[HSE06 hybrid DFT] PbZrO₄ in I4₁md, (110) surface plane, film 9.8 angstroms in thickness: calculated bandgap energy = 2.6 eV
[HSE12s] Zn₄O₃S in I4̄2m, (100) surface plane, film 9.6 angstroms in thickness: calculated bandgap energy = 1.1 eV